First-principles data

| Formula | Space group | System | Theory | Remark | Result |
|---|---|---|---|---|---|
| GaSe (gallium selenide) | - | 2D form, bilayer, 180° twist, Se on top of Se | DFT-LDA | - | binding energy of the two layers 0.066 J/m² |
| Ag-Au-In-Sn compound Ag3Au3InSn | P3m1 | (2,2) superlattice | DFT-LDA | doubtful: the average over energy may be far from the value at the Fermi level itself, and can even change the other way | density of states within about 0.4 eV of the Fermi level 0.304 states/eV per atom |
| Bi2Te3 (bismuth telluride) | - | 2D form, bilayer, parallel stacking, Te over Te | DFT-LDA | - | calculated smallest direct gap 0.890 eV |
| InS | - | sheet, two layers, parallel, S over S | HSE06@PBE | - | ionization energy 6.69 eV |
| TaS2 (tantalum disulfide) | - | 2D form, bilayer, parallel stacking, S over S | DFT (PBEsol) | - | work function 6.04 eV |
| ScBN2 | P3m1 | - | PET-OMAD-S (machine-learned potential) | - | elastic constant C11 -776.4 GPa; elastic constant C12 1077 GPa; elastic constant C13 147.1 GPa; elastic constant C33 365.3 GPa; elastic constant C44 -419.2 GPa |
| GaS (gallium(II) sulfide) | - | 2D form, bilayer, parallel stacking, S over Ga | PET-OMAD-S+D3(BJ) (machine-learned potential) | - | binding energy of the two layers 0.433 J/m² |
| ordered LaBr1.5Cl1.5 | P-6 | (3,3) superlattice | DFT (PBEsol) | - | energy of formation -2.35 eV/atom |
| HgZnSeS | R3m | (4,4) superlattice | PBEsol+D3 | - | calculated band gap 0.00 eV |
| Nb3CN2 | P-6m2 | - | PET-OMat-S (machine-learned potential) | - | shear modulus (Hill average) 184.6 GPa; Young's modulus (Hill average) 458.4 GPa; elastic constant C11 525.7 GPa; elastic constant C12 166.6 GPa; elastic constant C13 148.9 GPa; elastic constant C33 700.2 GPa |
| SnSeTe | - | sheet, two layers, turned 180°, Te over Se | PBE+D3(BJ) | doubtful | work function 5.29 eV |
| Ti2TaNbCu4 | P4/mmm | - | r2SCAN meta-GGA | - | energy of formation 0.08 eV/atom |